Simulation summary

ZnSe (zinc(II) selenide) in Fm-3m was studied in hybrid DFT (HSE06), where its calculated band gap equals 0.0 eV. In experiments on ZnSe (F-43m), the band gap is 2.67 eV (300 K, direct).
Within DFT (r2SCAN), AuCaSr in Pnma is found to have a real part of the dielectric function at 633 nm of -11 and an imaginary part of the relative permittivity at 633 nm of 11.
Within DFT (r2SCAN), HfNi2Sc3 in Pmc21 is found to have a density of states at the Fermi energy of 0.90 per eV per atom.
Within DFT (r2SCAN), rock-salt thorium mononitride in Fm-3m is found to have a nearest-neighbour bond length d(Th–N) of 2.58 Å.
Ag3HfRbS4 in P-43m was studied in r2SCAN+rVV10, where its n-type DOS effective mass equals 0.34 m₀, its effective DOS Nc (T = 300 K) equals 5e+18 cm⁻³, its energy difference between the first and second conduction bands equals 1.38 eV, its effective mass (holes) equals 0.93 m₀, its hole DOS effective mass equals 2.3 m₀ and its NV (300 K) equals 8.7e+19 cm⁻³.
AtBr5V2 in C2 was studied in hybrid DFT (HSE06), where its calculated band gap equals 1.9 eV.
PtAuAl2 in P4mm was studied in DFT (r2SCAN), where its mean Pt Bader volume equals 26.0 Å³, its mean Au Bader volume equals 25.1 Å³ and its mean Al Bader volume equals 6.0 Å³.
BiCl7Tl4 in C2/m was studied in r2SCAN shifted to the HSE06 gap with spin–orbit coupling, where its calculated onset–gap separation (E_onset − E_gap) equals 0.18 eV, its energy at which direct absorption first reaches 10 per micrometre equals 2.37 eV, its α at 589 nm (direct transitions only) equals 0.69 per μm and its limiting efficiency of a 0.5-micrometre-thick solar cell based on the direct absorption spectrum equals 19.0 %.